| Formula | System | Method | Remark | Shortest lattice parameter of the pseudocubic cell [Å] | Middle pseudocubic lattice parameter [Å] | Longest cell edge in the pseudocubic setting [Å] |
|---|---|---|---|---|---|---|
| antipolar orthorhombic (Pbca) HfO2 | clamped to the polar phase's (111) plane at +3% biaxial strain, in its own lowest orientation | r2SCAN meta-GGA | not checked against measurements | 5.084 | 5.119 | 5.298 |
| monoclinic (P21/c) ZrO2 with Nd on 12.5% of the cation sites and compensating vacancies on 3.12% of the O sites | stress-free, one quasi-random Zr28Nd4O62 cell | DFT (PBEsol) | not checked against measurements | 5.192 | 5.250 | 5.338 |
| P21/c ZrO2 co-doped with 3.12% La on the cation sublattice and 1.56% F on the anion sublattice | stress-free, one quasi-random Zr31LaO63F cell | DFT (PBEsol) | not checked against measurements | 5.157 | 5.226 | 5.314 |
| nonpolar Pbcn phase of Hf0.5Zr0.5O2 with 12.5% cation-site Nb and 6.25% anion-site N substitution | stress-free, one quasi-random Hf14Zr14Nb4O60N4 cell | r²SCAN+rVV10 | not checked against measurements | 4.932 | 5.184 | 5.695 |
| Al-doped, O-deficient tetragonal Hf0.5Zr0.5O2 (P42/nmc) with Al on 6.25% of cation sites and compensating vacancies on 1.56% of O sites | stress-free, one quasi-random Hf15Zr15Al2O63 cell | DFT (PBEsol) | not checked against measurements | 5.044 | 5.047 | 5.170 |
| monoclinic (P21/c) Hf0.5Zr0.5O2 with Al on 6.25% and Sc on 6.25% of cation sites and compensating vacancies on 3.12% of O sites | stress-free, one quasi-random Hf14Zr14Al2Sc2O62 cell | r2SCAN meta-GGA | not checked against measurements | 5.108 | 5.166 | 5.289 |
| Be-doped, O-deficient tetragonal ZrO2 (P42/nmc) with Be on 3.12% of cation sites and compensating vacancies on 1.56% of O sites | clamped to the polar phase's (111) plane at +2% biaxial strain, in its own lowest orientation, one quasi-random Zr31BeO63 cell | DFT (PBEsol) | not checked against measurements; the tetragonal cell is distorted, and is tetragonal only on average | 5.099 | 5.102 | 5.214 |
| tetragonal (P42/nmc) HfO2 with Si on 6.25% of the cation sites | clamped to the polar phase's (001) plane at -1% biaxial strain, in its own lowest orientation, one quasi-random Hf30Si2O64 cell | r2SCAN meta-GGA | not checked against measurements; the tetragonal cell is distorted, and is tetragonal only on average | 4.947 | 5.080 | 5.245 |
| P42/nmc Hf0.25Zr0.75O2 containing 1.56% uncompensated V_O per O site | stress-free, one quasi-random Zr24Hf8O63 cell | DFT (PBEsol) | not checked against measurements | 5.061 | 5.061 | 5.171 |
| polar orthorhombic (Pca21) HfO2 with Al on 6.25% of the cation sites and compensating vacancies on 1.56% of the O sites | clamped to the polar phase's (001) plane at 0% biaxial strain, in its own lowest orientation, one quasi-random Hf30Al2O63 cell | r²SCAN+rVV10 | not checked against measurements | 4.998 | 5.033 | 5.223 |
| yttrium-doped Hf0.5Zr0.5O2 in the polar Pca2_1 phase, Y on 6.25% of cation sites with compensating V_O on 1.56% of O sites | clamped to the polar phase's (001) plane at -3% biaxial strain, in its own lowest orientation, one quasi-random Hf15Zr15Y2O63 cell | DFT (PBEsol) | not checked against measurements | 4.898 | 5.096 | 5.316 |
| magnesium-doped ZrO2 in the polar Pca2_1 phase, Mg on 3.12% of cation sites with compensating V_O on 1.56% of O sites | clamped to the polar phase's (001) plane at -3% biaxial strain, in its own lowest orientation, one quasi-random Zr31MgO63 cell | r²SCAN+rVV10 | not checked against measurements | 4.907 | 5.103 | 5.322 |